HSE06 on r²SCAN geometries predicts that an O atom (bonded to 1 Ga and 3 Zn; 3.51 Å from the defect) at an O vacancy holding one H (charge -1; as H on metal; the missing O was bonded to 1 Ga and 2 Zn; nearest metals Zn at 1.3 Å, Zn at 2.0 Å, Ga at 2.7 Å, Ga at 3.2 Å and Ga at 3.4 Å) in amorphous Ga-Zn oxide (Ga:Zn = 1:2) (remark: such values missed their lab check; a learned potential made the glass; metals trap two of the electrons, and in HSE06 such forms are almost never as stable as charge +1) has a nuclear quadrupole coupling constant C_Q of ¹⁷O of -2.73 MHz.
HSE06-D3(BJ)//r²SCAN+rVV10 predicts that the ligand transfer F* + Ga(NMe2)3 → NMe2* + GaF(NMe2)2, which hands NMe2 to a top In atom (originally bonded to 3 O and 3 F) on F-covered bixbyite In<sub>2</sub>O<sub>3</sub>(111) with 3.4 F atoms per nm² (1.78 nm² surface cell) (remark: not checked against measurements; the reagent may bind far more strongly at the surface's O) has an adsorption energy of the unreacted molecule (negative = exothermic) of -3.04 eV.